First-principles data

Crystal  Theory  TS bond distance of the cleaving C–C bond [angstrom]  Imaginary frequency of the transition state (magnitude, rigid slab) [cm⁻¹]  Bader charge on the adsorbate in the transition state (net) [e]  ZPE correction to Ea,fwd [eV]
the reaction CH2CHCH* → C2H2* + CH2* on Al-terminated NiAl(100)  rev-vdW-DF2  2.06  404  -2.88  -0.07